Calculated properties

Compound; Space group; Method; Remark; ΔE_f [eV per atom]
orthorhombic Mo3S8W; No. 44; r2SCAN+rVV10; doubtful: it includes the strain energy of another functional's geometry; -1.0
trigonal Au7Bi3Pd3Sn2; No. 156; rev-vdW-DF2; doubtful: it includes the strain energy of another functional's geometry; -0.1